WMoO₆ (P2₁), -2.25% [010] uniaxial strain by PBE → calculated electronic band gap 1.51 eV
magnesium selenate (Cmcm) by PBE+U → calculated electronic band gap 2.21 eV
Sn₅STe₄ (I4/mmm), uniaxial ε_[001] = +1.5%, ε⊥ = 0 by PBE → calculated electronic band gap 0.00 eV
VNiCu (Imm2), -3% [001] uniaxial strain by LDA → calculated electronic band gap 0.00 eV
SnPt₂Se₆ (P3̄m1), (0001) biaxial strain, ε = +2% by LDA → calculated electronic band gap 0.00 eV
Ge₉Si (R3m) by HSEsol → calculated electronic band gap 0.96 eV
Al5P3N2 (R3m) by TPSS → calculated electronic band gap 0.00 eV
Pb₃Se₂Te (P3̄m1) by PBEsol → calculated electronic band gap 0.32 eV